First-principles data

the gas-phase dissociative ionization e⁻ + Zn(NHtBu) → Zn⁺ + NHtBu + 2 e⁻ | PBE0-D3(BJ)//ωB97X-D3(BJ) (remark: not checked against measurements) | thermochemical threshold energy at 0 K 10.06 eV
CH3CN* dissociation to CH2CN* + H* at the (110) surface of molybdenum | rev-vdW-DF2 (remark: this method missed its lab check) | activation barrier from the adsorbed reactant 0.92 eV | energy of the transition state relative to the gas-phase reactant -2.30 eV
initially bare Si0.5Ge0.5(100), with buckled dimers (p(2×2)), after adsorbing 1.6 F per nm², 1.23 nm² cell | r²SCAN+rVV10 (remark: one random arrangement of the alloy; this method missed its lab check on level shifts) | shift of the vacuum level from the unmodified surface (against the potential deep in the slab) 0.35 eV
clean (-111)-oriented monoclinic HfO2 surface, Cl atom (bonded to Ti, and to Hf of the surface; one of 3 alike) of intact adsorbed TiCl4, coverage 0.76 per nm² | PBEsol ΔSCF on r²SCAN+rVV10 geometries (remark: its lab check passed, but had no case like this) | core-level Cl 2p3/2 binding energy (from the vacuum level of the adsorbate-free surface, calibrated to one measured line) 204.25 eV
siloxane-bridged α-quartz SiO2(0001) with 7.0 HBr/nm² adsorbed on the bare surface, 1.44 nm² cell | r²SCAN+rVV10 (remark: a rebuilt layer, which a real surface needn't reach) | mean Bader charge before the modification (surface O bonded to 1 H of the added atoms) -1.67 e | mean Bader charge after the modification (surface O bonded to 1 H of the added atoms) -1.47 e | mean length of the intact back bonds to Si before the modification (surface O bonded to 1 H of the added atoms) 1.610 Å | mean length of the intact back bonds to Si after the modification (surface O bonded to 1 H of the added atoms) 1.606 Å
Ba-alloyed SrTiO3 perovskite with 4 Ba on the Sr sublattice per 8 formula units, one quasi-random cell, (001) film at +1% biaxial strain, space group Ama2, pseudocubic axes a ≤ b, single domain at 0 K and fixed strain | PBEsol (remark: the same calculation in r2SCAN+rVV10 missed its lab check; for one orientation of the dopants; the cell is polar, so this may be a frozen ferroelectric's response; omits the quantum motion that keeps real SrTiO3 non-polar) | mean static permittivity 144 | static permittivity normal to the film 317 | static permittivity along a 58.0 | static permittivity along b 58.0 | static permittivity along c 317
surface reaction Al(N(CH3)2)F(ads) → AlF(ads) + N(CH3)2(ads) on aluminum-terminated Al3Ti(110) | rev-vdW-DF2 | Al-N distance in the transition state (breaking bond) 2.94 Å | magnitude of the transition state's imaginary frequency (rigid slab) 150 cm-1 | net Bader charge on the adsorbate in the transition state -0.94 e | zero-point correction to the forward barrier -0.04 eV
[As(C2O4)(OH)4]- in aqueous media, octahedral, singlet, ligand bound by 2 carboxyl O; ligand, in any protonation state: oxalate | ωB97M-V/SMD//B3LYP-D4 with no outer waters | Wiberg bond order from As to the ligand's carboxyl O 0.43 | lowest Wiberg bond order from As to hydroxide 0.67 | highest Wiberg bond order from As to hydroxide 0.68
gas-phase reaction AlMe2(NHMe) → AlHMe2 + HN=CH2 | ωB97M-V//PBE0-D3(BJ) (remark: not checked against measurements; the saddle lies below the separated products) | activation enthalpy at 298 K (one step) 165.4 kJ/mol | Gibbs energy of activation at 298 K and 1 bar (one step) 171 kJ/mol | Gibbs energy of activation at 500 K and 1 bar (one step) 173 kJ/mol | Gibbs energy of activation at 700 K and 1 bar (one step) 175 kJ/mol
aqueous Si(CH2SiH3)(OH)2-NHSiH3 + OH⁻ reaction (Si–N cleavage, SiCN cluster model), 3 further explicit waters, etchant at 1 mol/L, associative path | LC-ωPBE-D3(BJ)/SMD//B3LYP-D4 (remark: this method missed its lab check; the change with temperature is unreliable; ωB97M-V's Si-N barriers are far below those from measured etch rates) | log10 of the Eyring rate per bond in s⁻¹ (80 °C, 1 mol/L of etchant) 1.0
O interstitial in amorphous In-Ga-Zn-O (In:Ga:Zn = 1:1:2), at a site where it rests at charge 0 as a peroxide ion, with O bonded to Zn at 1.98 Å, In at 2.30 Å, In at 2.33 Å, and O bonded to Zn at 2.05 Å, Zn at 2.30 Å | HSE06 (remark: a learned potential made the glass; not checked against measurements, and a related check on crystals missed; one site in one model) | transition level above valence band (0/-2) 1.10 eV
amorphous Ta2O5 with 4.7 OH per nm², reaction O-H* + MoO2(acac)2 → O-MoO2(acac)* + Hacac (MoO2(acac)2 = bis(acetylacetonato)dioxomolybdenum), 1.27 nm² cell, gas at 10 Pa | transition-state theory on optB88-vdW//r²SCAN+rVV10 (remark: not checked against measurements; one patch of a glass that a learned potential made; the slab has a lower form) | Arrhenius activation energy of desorption of the gaseous product (250 °C) 1.12 eV | log10 of the rate constant of desorption of the gaseous product in s⁻¹ (250 °C) 7.7